First-principles data

C30H24CoN4O8 in P-1 by r2SCAN+rVV10 => bulk modulus 20 GPa